Within HSE06 hybrid DFT, F on O's site next to P on Si's site in Si2N2O (Cmc21) (charge -1, spin 1/2, about C1 symmetry, nucleus: P with 3 N at 1.74 to 2.13 Å and 1 Si at 2.49 Å, part of the defect and with the most spin) (remark: this charge is never the stable one; the isotropic part lacks core polarization) is found to have an isotropic component of the phosphorus-31 hyperfine tensor of 241 MHz and a dipolar ³¹P hyperfine coupling T (A∥ = A_iso + 2T) of 183 MHz.